DFT results

formula, symmetry, system, theory, remark, specific surface energy [J m-2]
In2BP3 (100), I-4m2, 5.6 Å thin film, r²SCAN, -, 0.72
PtTe (101), P42/mmc, 3.4 Å thin film, PET-OMAD-S (machine-learned potential), -, 0.71
Al2Ni2PtRu (110), P4mm, 5.9 Å thin film, r2SCAN+rVV10, -, 2.30
Cu4Ag (001), C2/m, 4.1 Å thin film, r2SCAN+D3(BJ)-ATM, -, 2.00
Ga4AlP4Sb, Cm, "(010) surface, 7.9 Å film", SevenNet-l3i5 (machine-learned potential), -, 0.64
NbTa2TiC4 (110), P4mm, 11.0 Å thin film, HSE06, doubtful: it includes the strain energy of another functional's geometry, 1.75
ThSb, Pm-3m, "(110) surface, 13.5 Å film", PBEsol, -, 0.89
NbTiC (11-20), R3m, 7.7 Å thin film, r²SCAN, -, 3.13
Pd4RhCa5 (110), P4/mmm, 5.0 Å thin film, HSE06, doubtful: it includes the strain energy of another functional's geometry, 0.75
KNCO (11-20), R3m, 8.3 Å thin film, HSE06, -, 0.17
V3N2 (0001), R-3c, 9.4 Å thin film, HSE06, doubtful: it includes the strain energy of another functional's geometry, 2.73
Ag5Pd2La4 (100), P2/m, 22.1 Å thin film, HSE06, doubtful: it includes the strain energy of another functional's geometry, 0.84
Sn2PdMg2 (001), I41/amd, 14.7 Å thin film, r2SCAN+D3(BJ)-ATM, -, 0.91
Y2RhGa3, P63/mmc, "(10-10) surface, 4.7 Å film", vdW-DF-C09, doubtful: it includes the strain energy of another functional's geometry, 1.50
ZnCuNiY (11-20), R3m, 8.3 Å thin film, HSE06, doubtful: it includes the strain energy of another functional's geometry, 1.34
BiInRh (110), F-43m, 16.0 Å thin film, PBEsol, -, 0.83
Ir2Ti2Mg (101), P4/mbm, 10.9 Å thin film, BEEF-vdW, doubtful: it includes the strain energy of another functional's geometry, 1.96
ordered Ti2CGe0.5Sn0.5 (11-20), P-6m2, 4.7 Å thin film, PET-OMat-S (machine-learned potential), -, 2.04
Ni3PtFe2Mn4 (110), P4mm, 6.0 Å thin film, PET-OMat-S (machine-learned potential), -, 2.05
Ga4AlP3As2, R3m, "(11-20) surface, 7.8 Å film", TM, doubtful: it includes the strain energy of another functional's geometry, 0.81
ZnCd2Se3 (10-10), P31m, 12.6 Å thin film, PET-OMAD-S (machine-learned potential), -, 0.29
FeCo2Ni2, R3m, "(11-20) surface, 3.7 Å film", MACE-MPA-0 (machine-learned potential), -, 2.39
WHfO4 (110), I41md, 9.6 Å thin film, LDA, doubtful: it includes the strain energy of another functional's geometry, 1.67
CsCl-type IrSc (110), -, 9.0 Å thin film, HISS, doubtful: it includes the strain energy of another functional's geometry, 2.29
Ga2InLa4 (10-11), R-3m, 8.9 Å thin film, HSE06, doubtful: it includes the strain energy of another functional's geometry, 0.85
Sn2Lu (001), Cmcm, 4.3 Å thin film, r2SCAN+SOC, -, 0.79
K2HF (10-10), R-3m, 6.7 Å thin film, r²SCAN, -, 0.48
YNbSi, P4/nmm, "(100) surface, 9.9 Å film", SOGGA, doubtful: it includes the strain energy of another functional's geometry, 2.06
WNi2, P6/mmm, "(10-10) surface, 14.0 Å film", WC, doubtful: it includes the strain energy of another functional's geometry, 3.00
YRuSi, P4/nmm, "(100) surface, 14.6 Å film", HSE06, doubtful: it includes the strain energy of another functional's geometry, 1.88
Mg3S2Se (010), Immm, 5.3 Å thin film, HSE06, -, 0.34
CaNiCN, P4/nmm, "(100) surface, 8.6 Å film", HSE06, doubtful: it includes the strain energy of another functional's geometry, 1.36